Calculated properties

Li6Cd2ZnSi3Se12 (space group I-4, tetragonal) by HSE06 hybrid DFT → calculated band gap 3.59 eV
Sr2MnGe3(PO4)6 (space group P-1, triclinic) by r2SCANh → calculated band gap 5.51 eV
Ag32O16N16SeS7 (space group P1, triclinic) by r2SCANh → calculated band gap 1.67 eV
Ag3TaTe4 (space group P-43m, cubic) by HSE06 hybrid DFT → calculated band gap 1.90 eV
defect chalcopyrite ZnGa2S4 by r2SCAN meta-GGA → calculated band gap 2.92 eV
Pr7O8Te2 (space group I4mm) by HSE06 hybrid DFT (remark: 4f levels left out) → calculated band gap 0.00 eV
MoO(OH) (space group Pnma, orthorhombic) by r2SCAN+U → calculated band gap 3.52 eV
ScSbO3 (space group Pnma, orthorhombic) by DD-r2SCANH with spin-orbit coupling → calculated band gap 3.75 eV
AgTaTeO6 (space group P312, trigonal) by HSE06 hybrid DFT → calculated band gap 2.04 eV
TiNb2O6 (space group P42/mnm, tetragonal) by r2SCAN+U → calculated band gap 0.00 eV
LiCoC4O4 (space group P-43m) by DD-r2SCANH → calculated band gap 7.55 eV
Nb7Pd4Pt12Au4 (space group C2/m, monoclinic) by r2SCAN meta-GGA → calculated band gap 0.00 eV
MgCuP (space group F-43m) by HSE06 hybrid DFT → calculated band gap 1.55 eV
La2Zn2SbAsO2 (space group P2/m, monoclinic) by HSE06 hybrid DFT → calculated band gap 1.26 eV
BaMg2Bi2 (space group P-3m1, trigonal) by HSE06 hybrid DFT → calculated band gap 1.12 eV
Hf4Ta4C7 (space group R3m), no spin by r2SCAN meta-GGA → calculated band gap 0.00 eV
HfZrO4 (space group P212121, orthorhombic) by r2SCAN meta-GGA → calculated band gap 4.21 eV
HfSn3O8 (space group P2/m, monoclinic) by HSE06 hybrid DFT → calculated band gap 3.44 eV
TiMoAl2 (space group I4/mmm, tetragonal) by r2SCAN meta-GGA → calculated band gap 0.00 eV
Zn2Sn3Ta2O13 (space group P21/c, monoclinic) by DD-r2SCANH with r2SCAN's spin-orbit coupling → calculated band gap 4.01 eV
Cs2CaCdCl6 (space group Fm-3m, cubic) by r2SCAN+rVV10 → calculated band gap 4.84 eV
La3Y2Al3O12 (space group Ia-3d, cubic) by HSE06 hybrid DFT → calculated band gap 4.99 eV
Sc2MnRh (space group Fm-3m, cubic) by r2SCAN meta-GGA → calculated band gap 0.00 eV
Sc2Zr5O13 (space group R3) by HSE06 hybrid DFT → calculated band gap 5.63 eV
Cu2BeSnSe4 (space group I-4, tetragonal) by HSE06 hybrid DFT → calculated band gap 1.30 eV
SrCdO2 (space group R-3m, rhombohedral) by HSE06 hybrid DFT → calculated band gap 3.31 eV
CH3NH3TlGe2Cl5F (space group P1, triclinic) by HSE06 hybrid DFT → calculated band gap 3.74 eV
SrCa2Al6C6 (space group Pnma, orthorhombic) by r2SCAN meta-GGA → calculated band gap 1.65 eV
Mo3S7Br4 (space group C2/m, monoclinic) by r2SCAN+D4 → calculated band gap 2.16 eV
MgSeO4·2H2O (space group I-43d) by HSE06 hybrid DFT → calculated band gap 6.09 eV
Y2AuGaO5 (space group P31m, trigonal) by HSE06 hybrid DFT → calculated band gap 3.38 eV
CaInB3O7 (space group Cmme, orthorhombic) by HSE06 hybrid DFT → calculated band gap 5.98 eV